Simulation summary

Compound  System  Functional  Remark  Result
(001)-oriented ferroelectric BaTiO3 film (P4mm) sandwiched between short-circuited cobalt-terminated CoAl(001) electrodes  16 cation planes thick, ending in TiO2 below and BaO above, CsCl-type CoAl strained to fit the film, abrupt single-domain model, polarized away from the top interface, planes counted from the interface that the polarization points away from  r2SCAN+rVV10  not checked against measurements  plane-resolved DOS at E = EF in cation plane no. 7 2.4e-06 per eV per cation; plane-resolved DOS at E = EF in cation plane no. 8 0.00013 per eV per cation; plane-resolved DOS at E = EF in cation plane no. 9 7.3e-06 per eV per cation; plane-resolved DOS at E = EF in cation plane no. 10 0.00095 per eV per cation; plane-resolved DOS at E = EF in cation plane no. 11 5.6e-05 per eV per cation; plane-resolved DOS at E = EF in cation plane no. 12 0.0074 per eV per cation
a shorted capacitor of wurtzite AlN (0001) between NiSi2(110) electrodes  8 cation planes thick, fluorite-type NiSi2 strained to fit the film, abrupt single-domain model, planes counted from the interface that the polarization points away from  r2SCAN+rVV10  not checked against measurements; an electrode reconstructed  plane-resolved DOS at E = EF in cation plane no. 7 0.0030 per eV per cation; plane-resolved DOS at E = EF in cation plane no. 8 0.020 per eV per cation
IrAl(110)/wz-AlN(0001)/IrAl(110) stack in short circuit  8 cation planes thick, CsCl-type IrAl strained to fit the film, abrupt single-domain model, planes counted from the interface that the polarization points away from  r2SCAN+rVV10  not checked against measurements; the electrode is strained by up to 5.8%  plane-resolved DOS at E = EF in cation plane no. 7 0.0035 per eV per cation; plane-resolved DOS at E = EF in cation plane no. 8 0.014 per eV per cation
a shorted capacitor of polar (Pca21) Hf0.5Zr0.5O2 (001) between Mo(110) electrodes  10 cation planes thick, ordered alloy, bcc Mo strained to fit the film, abrupt single-domain model, polarization counted from cubic fluorite, planes counted from the interface that the polarization points away from  r2SCAN+rVV10  not checked against measurements  plane-resolved DOS at E = EF in cation plane no. 7 5.1e-05 per eV per cation; plane-resolved DOS at E = EF in cation plane no. 8 0.00069 per eV per cation; plane-resolved DOS at E = EF in cation plane no. 9 0.0085 per eV per cation; plane-resolved DOS at E = EF in cation plane no. 10 0.17 per eV per cation
a shorted capacitor of wurtzite GaN (0001) between NiAl(110) electrodes  8 cation planes thick, CsCl-type NiAl strained to fit the film, abrupt single-domain model, planes counted from the interface that the polarization points away from  r2SCAN+rVV10  not checked against measurements  plane-resolved DOS at E = EF in cation plane no. 7 0.011 per eV per cation; plane-resolved DOS at E = EF in cation plane no. 8 0.065 per eV per cation
(001)-oriented polar orthorhombic ZrO2 (space group Pca2_1) between short-circuited vanadium-terminated VN(111) electrodes  8 cation planes thick, rock-salt VN strained to fit the film, abrupt single-domain model, polarization counted from cubic fluorite, planes counted from the interface that the polarization points away from  r2SCAN+rVV10  not checked against measurements; the electrode is strained by up to 5.0%  plane-resolved DOS at E = EF in cation plane no. 7 0.0082 per eV per cation; plane-resolved DOS at E = EF in cation plane no. 8 0.14 per eV per cation
tetragonal BaTiO3(001) film (space group P4mm) between two short-circuited SrO-terminated SrRuO3(001) electrodes  17 cation planes thick, ending in TiO2, cubic perovskite SrRuO3 strained to fit the film, abrupt single-domain model, planes counted from the interface that the polarization points away from  r2SCAN+rVV10  not checked against measurements  plane-resolved DOS at E = EF in cation plane no. 7 5e-06 per eV per cation; plane-resolved DOS at E = EF in cation plane no. 8 8.2e-08 per eV per cation; plane-resolved DOS at E = EF in cation plane no. 9 2.2e-06 per eV per cation; plane-resolved DOS at E = EF in cation plane no. 10 1.1e-07 per eV per cation; plane-resolved DOS at E = EF in cation plane no. 11 1.8e-05 per eV per cation; plane-resolved DOS at E = EF in cation plane no. 12 1.6e-06 per eV per cation
a shorted capacitor of wurtzite Al0.67Sc0.33N (0001) on Ti-ended TiN(111) and under Al(111)  8 cation planes thick, ordered alloy with zigzag chains of the rarer cation, rock-salt TiN and fcc Al strained to fit the film, abrupt single-domain model, polarized away from the top interface, planes counted from the interface that the polarization points away from  r2SCAN+rVV10  not checked against measurements; the bottom electrode is strained by up to 5.6%; an electrode reconstructed  plane-resolved DOS at E = EF in cation plane no. 7 0.0066 per eV per cation; plane-resolved DOS at E = EF in cation plane no. 8 0.021 per eV per cation
(001)-oriented polar orthorhombic Hf0.5Zr0.5O2 (space group Pca2_1) between short-circuited titanium-terminated TiN(111) electrodes  8 cation planes thick, ordered alloy, rock-salt TiN strained to fit the film, abrupt single-domain model, polarization counted from cubic fluorite, with 1/2 F added for each outermost cation at its top interface, polarized toward the top interface, planes counted from the interface that the polarization points away from  r2SCAN+rVV10  not checked against measurements  plane-resolved DOS at E = EF in cation plane no. 7 0.032 per eV per cation; plane-resolved DOS at E = EF in cation plane no. 8 0.19 per eV per cation
polar Pca2_1 Hf0.5Zr0.5O2(001) slab between the (110) faces of two tungsten electrodes shorted together  8 cation planes thick, ordered alloy, bcc W strained to fit the film, abrupt single-domain model, polarization counted from cubic fluorite, with 1 O removed for each outermost cation at its top interface, polarized away from the top interface, planes counted from the interface that the polarization points away from  r2SCAN+rVV10  not checked against measurements  plane-resolved DOS at E = EF in cation plane no. 7 0.0075 per eV per cation; plane-resolved DOS at E = EF in cation plane no. 8 0.19 per eV per cation